First-principles data

| Formula | Symmetry | Case | Theory | Remark | Result | measured |
|---|---|---|---|---|---|---|
| Ca2NiAl3O8 | P21, no. 4 | - | DFT-r2SCAN | - | largest spin moment on one atom 1.960 μB | - |
| MgMnCr4O8 | I-4m2, no. 119 | - | PBE+U | - | largest spin moment on one atom 4.560 μB | - |
| Y2MnSe4 | Fd-3m, no. 227 | - | DFT-PBE | - | largest spin moment on one atom 4.290 μB | - |
| cubic KMnF3 | - | - | DFT-PBEsol | - | largest spin moment on one atom 4.382 μB | ordered moment = 5 μB (perovskite, for Mn) |
| Co3ZnF8 | P2/m, no. 10 | -1.5% uniaxial deformation along [010] | DFT-PBE | - | largest spin moment on one atom 2.705 μB; energy relative to the unstrained cell 1.069 meV/atom; uniaxial stress, positive in tension -1.762 GPa | - |
| Ba3Sr2Cr5O15 | Cmmm, no. 65 | - | DFT-r2SCAN | - | largest spin moment on one atom 2.120 μB | - |
| Rb2VI6O18 | P-1, no. 2 | - | PBE+U | - | largest spin moment on one atom 1.010 μB | - |
| NaBa3Ru2O9 | P63/mmc | - | DFT-r2SCAN | not the ground state | largest spin moment on one atom 1.214 μB | - |
| SnVN2F2 | Pm | - | HSE03 | - | largest spin moment on one atom 0.794 μB | - |
| cubic CaVO3 | Pm-3m, no. 221 | at a pressure of 3 GPa | DFT-PBE | doubtful | largest spin moment on one atom 0.303 μB | - |
| AgNiVO4 | Pnma | - | DFT-r2SCAN | - | largest spin moment on one atom 1.680 μB | - |
| Li5Co2Fe5O12 | C2, no. 5 | - | PBE+U | - | largest spin moment on one atom 4.300 μB | - |